crystal & case & method & remark & C_Q (e²qQ/h) of ⁶⁷Zn [MHz] & asymmetry ηQ of the quadrupole coupling tensor \\
\hline
gallium zinc oxide (amorphous, 1 Ga per 5 Zn) & Zn atom (bonded to 4 O; 2.32 Å from the defect) at interstitial H (charge -1; as a hydroxyl; nearest metals Zn at 2.3 Å, Zn at 2.3 Å, Ga at 2.4 Å, Zn at 2.4 Å and Zn at 2.6 Å) & r2SCAN & such values missed their lab check; a learned potential made the glass; it may ionize in a larger cell; metals trap two of the electrons, and in HSE06 such forms are almost never as stable as charge +1 & 17.2 & 0.46 \\
amorphous In-Zn oxide (In:Zn = 1:5) & Zn atom (neighbours O at 1.94, 1.95 and 1.99 Å; H at 1.63 Å; nearest metal Zn at 3.00 Å; 1.64 Å from the defect) at an O vacancy holding two H (charge 0; as two H on metals; the missing O was bonded to 4 Zn; nearest metals Zn at 1.9 Å, Zn at 1.9 Å, Zn at 2.3 Å, Zn at 2.4 Å and Zn at 3.1 Å) & r2SCAN & such values missed their lab check; a learned potential made the glass & 16.2 & 0.16 \\